Computed values

[PBEsol] alpha-cristobalite SiO2 (101) surface carrying 4.9 × 10¹⁴ single silanols/cm², band of the torsion of OH bonded to Hf (one mode per cell) at the reacting site before the step Hf-O-H* + ZnEt2 → Hf-O-ZnEt* + C2H6 (earlier: HfCl4 binds at O-H and loses Cl as HCl, then H2O replaces the grafted group's Cl with OH, releasing HCl (three times)), in-plane cell area of 1.6 nm² (remark: such values missed their lab check in r2SCAN+rVV10; less sure, as it couples to atoms that were held): harmonic wavenumber = 419 cm-1